Calculated properties

1. monoclinic Sc₃ZrRh (space group C2/m): r2SCAN Drude plasma frequency 2.62 eV, root-mean-square Fermi velocity 2.40 ×10⁵ m/s, resistivity–mean free path product (ρλ) 18.9 ×10⁻¹⁶ Ω m², min. plasma freq. 1.78 eV, ħω_p (max) 3.57 eV, ρλ product along the best axis 11.1 ×10⁻¹⁶ Ω m²
2. monoclinic C₁₃H₁₀N₄S (space group C2/c): r²SCAN+rVV10 C46 2.5 GPa
3. orthorhombic La₂IrPdGe₄ (space group Amm2): r2SCAN lightness (L*) 73, color coordinate a* 0.00, CIELAB b* 2, chroma (C*ab) 2
4. orthorhombic LaY₂Pd (space group Cmcm): r2SCAN Js 0.12 T, spin polarisation P(EF) 31 %